AlB2-type YB$_{2}$, +1.5% biaxial strain in the (10-10) plane, other dimensions held / PBEsol / density of states within about 0.2 eV of the Fermi level 0.337 states/eV per atom / mean Fermi velocity 5.988 10⁵ m/s / Drude plasma energy (mean over directions) 5.220 eV / resistivity times mean free path, ρλ (mean over directions) 11.36 10⁻¹⁶ Ω m² / energy relative to the unstrained cell 7.307 meV/atom / mean in-plane stress, positive in tension 6.309 GPa
LuB2 (P6/mmm), on the lattice of MgB2 / PBEsol / density of states within about 0.2 eV of the Fermi level 0.285 states/eV per atom / mean Fermi velocity 7.030 10⁵ m/s / Drude plasma energy (mean over directions) 6.409 eV / Drude plasma energy (in the basal plane) 6.639 eV / Drude plasma energy (along c) 5.922 eV / resistivity times mean free path, ρλ (mean over directions) 8.735 10⁻¹⁶ Ω m²
CsCl-type MgTl / LDA / density of states within about 0.2 eV of the Fermi level 0.363 states/eV per atom / mean Fermi velocity 13.70 10⁵ m/s / shear modulus (Hill average) 5.97 GPa / Young's modulus (Hill average) 17.14 GPa / elastic constant C11 48.35 GPa / elastic constant C12 42.14 GPa
TaAl$_{3}$ (No. 65), on the lattice of TaW3 / PBEsol / density of states within about 0.2 eV of the Fermi level 0.457 states/eV per atom / mean Fermi velocity 6.719 10⁵ m/s
L12 Ni$_{3}$Ge, at 8 GPa / PBEsol (remark: doubtful) / density of states within about 0.2 eV of the Fermi level 0.458 states/eV per atom
purple plague (AuAl$_{2}$), +2% biaxial strain in the (001) plane / r²SCAN / density of states within about 0.2 eV of the Fermi level 0.293 states/eV per atom / mean Fermi velocity 10.92 10⁵ m/s / Drude plasma energy (mean over directions) 7.612 eV / Drude plasma energy (in the basal plane) 7.702 eV / Drude plasma energy (along c) 7.428 eV / resistivity times mean free path, ρλ (mean over directions) 10.38 10⁻¹⁶ Ω m²
AlB2-type TiB$_{2}$ / PBE / density of states within about 0.2 eV of the Fermi level 0.136 states/eV per atom / Drude plasma energy (mean over directions) 3.601 eV / Drude plasma energy (in the basal plane) 3.696 eV / Drude plasma energy (along c) 3.402 eV / resistivity times mean free path, ρλ (mean over directions) 22.77 10⁻¹⁶ Ω m² / resistivity times mean free path, ρλ (in the basal plane) 20.86 10⁻¹⁶ Ω m²
Pt$_{2}$Ga$_{3}$ (No. 164) / LAK / density of states within about 0.2 eV of the Fermi level 0.212 states/eV per atom
AgCuSn (No. 160) / r2SCAN+SOC / density of states within about 0.2 eV of the Fermi level 0.315 states/eV per atom / mean Fermi velocity 9.711 10⁵ m/s
alpha-Ta$_{2}$C (No. 164), at 9 GPa / rev-vdW-DF2 / density of states within about 0.2 eV of the Fermi level 0.235 states/eV per atom
Li$_{2}$AgAl (No. 216) / optB88-vdW / density of states within about 0.2 eV of the Fermi level 0.327 states/eV per atom / mean Fermi velocity 10.00 10⁵ m/s
Pt2Mo-type VNi$_{2}$ (No. 71) / WC / density of states within about 0.2 eV of the Fermi level 0.842 states/eV per atom / mean Fermi velocity 3.534 10⁵ m/s
TiTaCo$_{6}$ (No. 187) / BLYP / density of states within about 0.2 eV of the Fermi level 1.108 states/eV per atom
hexagonal close-packed Zr / PW91 / density of states within about 0.2 eV of the Fermi level 1.013 states/eV per atom / mean Fermi velocity 2.952 10⁵ m/s / Drude plasma energy (mean over directions) 4.141 eV / Drude plasma energy (in the basal plane) 3.947 eV / Drude plasma energy (along c) 4.502 eV / resistivity times mean free path, ρλ (mean over directions) 12.52 10⁻¹⁶ Ω m²
MoAl$_{2}$ (No. 123) / PBE / density of states within about 0.2 eV of the Fermi level 0.491 states/eV per atom / mean Fermi velocity 4.269 10⁵ m/s
B11 TiAg (No. 129), -1.5% biaxial strain in the (001) plane / PBEsol / density of states within about 0.2 eV of the Fermi level 0.529 states/eV per atom / Drude plasma energy (mean over directions) 4.375 eV / Drude plasma energy (in the basal plane) 4.721 eV / Drude plasma energy (along c) 3.584 eV / resistivity times mean free path, ρλ (mean over directions) 16.17 10⁻¹⁶ Ω m² / resistivity times mean free path, ρλ (in the basal plane) 15.85 10⁻¹⁶ Ω m²
B2 WMo (Pm-3m) / PBE / density of states within about 0.2 eV of the Fermi level 0.506 states/eV per atom / mean Fermi velocity 6.290 10⁵ m/s / shear modulus (Hill average) 137.4 GPa / Young's modulus (Hill average) 355.2 GPa / elastic constant C11 502.7 GPa / elastic constant C12 177.4 GPa
RuCoSi$_{2}$ (No. 123), on the lattice of RuCoAl2 / PBEsol / density of states within about 0.2 eV of the Fermi level 0.618 states/eV per atom / mean Fermi velocity 3.093 10⁵ m/s / shear modulus (Hill average) 57.83 GPa / Young's modulus (Hill average) 156.4 GPa / elastic constant C11 303.2 GPa / elastic constant C12 120.2 GPa
hcp Hf (No. 194) / LDA / density of states within about 0.2 eV of the Fermi level 0.807 states/eV per atom / mean Fermi velocity 3.874 10⁵ m/s
LaLiSi$_{3}$ (No. 107) / PBE / density of states within about 0.2 eV of the Fermi level 0.362 states/eV per atom
ordered InP$_{0.5}$Sb$_{0.5}$ (No. 156) / revPBE / density of states within about 0.2 eV of the Fermi level 0.044 states/eV per atom
ZrTiC (No. 160) / PBEsol / density of states within about 0.2 eV of the Fermi level 0.528 states/eV per atom / mean Fermi velocity 3.301 10⁵ m/s
SrSnP (P4/nmm) / RPBE+D3 / density of states within about 0.2 eV of the Fermi level 0.279 states/eV per atom
CaIn$_{2}$ (No. 194) / PW91 / density of states within about 0.2 eV of the Fermi level 0.166 states/eV per atom